Formula	Symmetry	Case	Theory	Remark	Result
AlF3	P6/mmm, #191	-	r²SCAN	-	surface energy weighted by Wulff facet area fractions 0.87 J/m^2; percentage of total facet area from the dominant form in the equilibrium morphology 63 %; degree of flatness of the equilibrium particle shape 1; Wulff shape elongation 1.31; sphericity (Wulff construction) 0.91; 5 nm particle formation energy -3.771 eV per atom
CsScF4	Pmmn, #59	-	r²SCAN	-	surface energy weighted by Wulff facet area fractions 0.42 J/m^2; percentage of total facet area from the dominant form in the equilibrium morphology 27 %; degree of flatness of the equilibrium particle shape 1.37; Wulff shape elongation 1; sphericity (Wulff construction) 0.92; 5 nm particle formation energy -3.839 eV per atom
PbBiAl2O5F	P4/m	-	r²SCAN	-	surface energy weighted by Wulff facet area fractions 0.41 J/m^2; percentage of total facet area from the dominant form in the equilibrium morphology 81 %; degree of flatness of the equilibrium particle shape 1; Wulff shape elongation 2.44; sphericity (Wulff construction) 0.77; 5 nm particle formation energy -2.353 eV per atom
LiMgSn2Ta3WO16	P-421m, #113	-	r²SCAN	-	surface energy weighted by Wulff facet area fractions 0.61 J/m^2; percentage of total facet area from the dominant form in the equilibrium morphology 64 %; degree of flatness of the equilibrium particle shape 3.36; sphericity (Wulff construction) 0.70; 5 nm particle formation energy -2.558 eV per atom
Hf2ZnGe3Se	P4/nmm, #129	-	r²SCAN	-	surface energy weighted by Wulff facet area fractions 0.72 J/m^2; percentage of total facet area from the dominant form in the equilibrium morphology 53 %; degree of flatness of the equilibrium particle shape 2.84; Wulff shape elongation 1; sphericity (Wulff construction) 0.78; 5 nm particle formation energy -0.524 eV per atom
Hf2Zr4Pb2SnC4	P-6m2	-	PBEsol	-	surface energy weighted by Wulff facet area fractions 0.83 J/m^2; percentage of total facet area from the dominant form in the equilibrium morphology 68 %; degree of flatness of the equilibrium particle shape 3.87; Wulff shape elongation 1; sphericity (Wulff construction) 0.66; 5 nm particle formation energy -0.632 eV per atom
Ca3N22	Cmmm, #65	-	r²SCAN	with most of the surface rearranged	surface energy weighted by Wulff facet area fractions 0.16 J/m^2; percentage of total facet area from the dominant form in the equilibrium morphology 62 %; degree of flatness of the equilibrium particle shape 1.18; Wulff shape elongation 1.37; 5 nm particle formation energy -0.152 eV per atom
NaYMnO4	Pbcm	-	r²SCAN	-	surface energy weighted by Wulff facet area fractions 0.73 J/m^2; percentage of total facet area from the dominant form in the equilibrium morphology 56 %; degree of flatness of the equilibrium particle shape 2.53; Wulff shape elongation 1.02; sphericity (Wulff construction) 0.78; 5 nm particle formation energy -2.570 eV per atom
CsLi3Pt8Al16	R-3m	-	r²SCAN	-	surface energy weighted by Wulff facet area fractions 0.67 J/m^2; percentage of total facet area from the dominant form in the equilibrium morphology 62 %; degree of flatness of the equilibrium particle shape 3.26; Wulff shape elongation 1; sphericity (Wulff construction) 0.72; 5 nm particle formation energy -0.765 eV per atom
schafarzikite-type MnSb2O4	-	-	r²SCAN+U	-	surface energy weighted by Wulff facet area fractions 0.38 J/m^2; percentage of total facet area from the dominant form in the equilibrium morphology 58 %; degree of flatness of the equilibrium particle shape 1; Wulff shape elongation 2.03; sphericity (Wulff construction) 0.83; 5 nm particle formation energy -1.615 eV per atom
Cs2HgSnS4	P2/c, #13	-	r²SCAN+rVV10	-	surface energy weighted by Wulff facet area fractions 0.24 J/m^2; percentage of total facet area from the dominant form in the equilibrium morphology 45 %; degree of flatness of the equilibrium particle shape 1.14; Wulff shape elongation 2.56; sphericity (Wulff construction) 0.82; 5 nm particle formation energy -0.821 eV per atom
SrHgSn2P2	P-3m1, #164	face: (0 0 1)	r²SCAN+rVV10	-	surface energy weighted by Wulff facet area fractions 0.40 J/m^2; percentage of total facet area from the dominant form in the equilibrium morphology 32 %; degree of flatness of the equilibrium particle shape 1.46; Wulff shape elongation 1; 5 nm particle formation energy -0.384 eV per atom; contribution of {0001} to the surface area of the equilibrium crystal shape (ECS) 32 %
Ca5Te3	P4/nmm, #129	-	r²SCAN+rVV10	-	surface energy weighted by Wulff facet area fractions 0.43 J/m^2; percentage of total facet area from the dominant form in the equilibrium morphology 48 %; degree of flatness of the equilibrium particle shape 1.27; Wulff shape elongation 1; sphericity (Wulff construction) 0.83; 5 nm particle formation energy -1.261 eV per atom
RbUN2F	P4/mmm	face: (0 0 1)	r²SCAN	-	surface energy weighted by Wulff facet area fractions 0.70 J/m^2; percentage of total facet area from the dominant form in the equilibrium morphology 33 %; degree of flatness of the equilibrium particle shape 1.29; Wulff shape elongation 1; sphericity (Wulff construction) 0.91; 5 nm particle formation energy -1.733 eV per atom
R-Nb2O5	C2/m	-	r²SCAN	-	surface energy weighted by Wulff facet area fractions 0.68 J/m^2; percentage of total facet area from the dominant form in the equilibrium morphology 35 %; degree of flatness of the equilibrium particle shape 1.29; Wulff shape elongation 1.29; sphericity (Wulff construction) 0.87; 5 nm particle formation energy -2.798 eV per atom
Tl2In3Re5O20	C2/c, #15	-	r²SCAN	-	surface energy weighted by Wulff facet area fractions 0.12 J/m^2; percentage of total facet area from the dominant form in the equilibrium morphology 28 %; degree of flatness of the equilibrium particle shape 1.04; Wulff shape elongation 1.12; sphericity (Wulff construction) 0.93; 5 nm particle formation energy -1.594 eV per atom
Cu3Nb7O19	P63/m, #176	-	r²SCAN+U	with most of the surface rearranged	surface energy weighted by Wulff facet area fractions 0.98 J/m^2; degree of flatness of the equilibrium particle shape 1; Wulff shape elongation 1.37; sphericity (Wulff construction) 0.95; 5 nm particle formation energy -2.503 eV per atom
CsZr12Bi8N8	R-3m, #166	-	r²SCAN	-	surface energy weighted by Wulff facet area fractions 0.32 J/m^2; percentage of total facet area from the dominant form in the equilibrium morphology 61 %; degree of flatness of the equilibrium particle shape 3.5; Wulff shape elongation 1; sphericity (Wulff construction) 0.68; 5 nm particle formation energy -1.114 eV per atom
Dy2CF2	P-3m1, #164	face: (0 0 1)	r²SCAN	-	surface energy weighted by Wulff facet area fractions 0.66 J/m^2; percentage of total facet area from the dominant form in the equilibrium morphology 53 %; degree of flatness of the equilibrium particle shape 2.6; Wulff shape elongation 1; sphericity (Wulff construction) 0.73; 5 nm particle formation energy -2.637 eV per atom
Na2Hf2As2O	I4/mmm	face: (0 0 1)	r²SCAN	-	surface energy weighted by Wulff facet area fractions 0.58 J/m^2; percentage of total facet area from the dominant form in the equilibrium morphology 59 %; degree of flatness of the equilibrium particle shape 2.84; Wulff shape elongation 1; sphericity (Wulff construction) 0.77; 5 nm particle formation energy -1.274 eV per atom
KSrAuTe	P4/mmm, #123	face: (0 0 1)	r²SCAN+rVV10	-	surface energy weighted by Wulff facet area fractions 0.33 J/m^2; percentage of total facet area from the dominant form in the equilibrium morphology 61 %; degree of flatness of the equilibrium particle shape 1.26; Wulff shape elongation 1; 5 nm particle formation energy -0.941 eV per atom; contribution of {001} to the surface area of the equilibrium crystal shape (ECS) 37 %
RbLaZrO4	P-421m, #113	-	r²SCAN	-	surface energy weighted by Wulff facet area fractions 0.44 J/m^2; percentage of total facet area from the dominant form in the equilibrium morphology 69 %; degree of flatness of the equilibrium particle shape 4.22; Wulff shape elongation 1; sphericity (Wulff construction) 0.65; 5 nm particle formation energy -3.225 eV per atom
KSr2ThCu3Zn	P3m1	-	r²SCAN+rVV10	-	surface energy weighted by Wulff facet area fractions 0.47 J/m^2; percentage of total facet area from the dominant form in the equilibrium morphology 56 %; degree of flatness of the equilibrium particle shape 2.99; Wulff shape elongation 1; sphericity (Wulff construction) 0.77; 5 nm particle formation energy 0.053 eV per atom
Ba7Ru4O15Cl2	R-3m, #166	-	r²SCAN	-	surface energy weighted by Wulff facet area fractions 0.36 J/m^2; percentage of total facet area from the dominant form in the equilibrium morphology 67 %; degree of flatness of the equilibrium particle shape 3.68; Wulff shape elongation 1; sphericity (Wulff construction) 0.67; 5 nm particle formation energy -2.210 eV per atom